| formula | symmetry | functional | remark | result |
|---|---|---|---|---|
| Ba<sub>6</sub>SbI<sub>3</sub>Br<sub>2</sub> | C2/m, No. 12 | r2SCAN+rVV10 | - | resistivity times mean free path along worst axis 28.6 ×10⁻¹⁶ Ω m² |
| Ca<sub>3</sub>Ag<sub>2</sub>Al<sub>7</sub> | R-3m, No. 166 | DFT-r2SCAN | - | states at the Fermi level 0.38 per eV per atom |
| Hf4RhIr2 | R-3m | DFT-r2SCAN | - | wavelength (dip in reflectance) 440 nm; reflectance (dip in reflectance) 36 % |
| ScRuAuZn | Pmmm, No. 47 | DFT-r2SCAN | metallic, and in good metals electrons carry most of the heat | bulk over shear modulus 2.50; longitudinal sound speed 4.67 km/s; transverse sound speed 2.38 km/s; mean sound speed 2.67 km/s; Debye temperature 317 K; minimum lattice thermal conductivity 0.84 W/(m K) |
| V<sub>3</sub>O<sub>7</sub>(OH) | P2<sub>1</sub>/m, No. 11 | r2SCAN+rVV10 | - | hole mass (along b) 3.0 m_e; hole mass (at 6° from the normal to the bc plane) 3.8 m_e; hole mass (at 6° from c) 11 m_e |
| bismuth monosulfide (BiS) | P-3m1, No. 164 | r2SCAN+rVV10 | - | bulk modulus 36 GPa |
| HfZrZn | I4mm, No. 107 | DFT-r2SCAN | - | states at the Fermi level per eV per atom of its element (Hf 5d) 0.80; states at the Fermi level per eV per atom of its element (Zr 4d) 0.83; states at the Fermi level per eV per atom of its element (Zn 3d) 0.016 |
| vanadium arsenide (VAs) | I4<sub>1</sub>md, No. 109 | DFT-r2SCAN | - | net moment 0.00 μB/atom |
| Ti2Pt2SnGe | Pm | r2SCAN shifted to the HSE06 gap | - | theoretical onset above band gap 0.50 eV; onset of direct absorption at 10 per μm 2.25 eV; direct absorption at 589 nm 3.3 per μm; efficiency of an ideal solar cell 0.5 μm thick by direct absorption 18.3 % |
| ordered W<sub>0.75</sub>Mo<sub>0.25</sub> | Fm-3m, No. 225 | DFT-r2SCAN | - | reflectance (450 nm) 53 %; reflectance (550 nm) 55 %; reflectance (633 nm) 56 %; reflectance (650 nm) 56 % |
| MgAg<sub>5</sub>Au<sub>5</sub> | P-1, No. 2 | DFT-r2SCAN | - | states at the Fermi level 0.24 per eV per atom |
| AuGeSi | Amm2 | DFT-r2SCAN | - | absorption of a small sphere in water (400 to 700 nm) 8.0 μm²/μm³; absorption of a small sphere in water (700 to 1350 nm) 4.6 μm²/μm³ |
| CuAuAl2Te4 | Pmn21 | r2SCAN+rVV10 | - | mean electron mass 0.16 m_e |
| tripotassium vanadate (K<sub>3</sub>VO<sub>4</sub>) | I-42m, No. 121 | r2SCAN shifted to the HSE06 gap | - | refractive index at long wavelengths 1.66; electronic permittivity 2.76; refractive index at 589 nm 1.69; birefringence at long wavelengths 0.003; birefringence at 589 nm 0.004; Abbe number 30 |
| MgCo<sub>2</sub>B<sub>2</sub> | Fddd, No. 70 | DFT-r2SCAN | - | permittivity at 633 nm (ε1) -1.1; permittivity at 633 nm (ε2) 16 |
| Cs<sub>5</sub>FeO<sub>4</sub> | P2<sub>1</sub>/c, No. 14 | r2SCAN+U+rVV10 | - | nearest neighbours (Fe–O) 1.90 Å; nearest neighbours (Cs–O) 2.75 Å |